{"formula": "Zr5AlSn3", "sg": "P63/mcm, No. 193", "case": "neutral Sn interstitial (Sn_i), supercell of 36 atoms", "xc": "DFT-LDA", "density of states within about 0.4 eV of the Fermi level [states/eV per atom]": 0.607}
{"formula": "FeCo2Ni2", "sg": "I4mm, No. 107", "xc": "HSE", "density of states within about 0.4 eV of the Fermi level [states/eV per atom]": 0.422, "spin polarisation near the Fermi level [%]": -47.47, "largest spin moment on one atom [μB]": 3.198}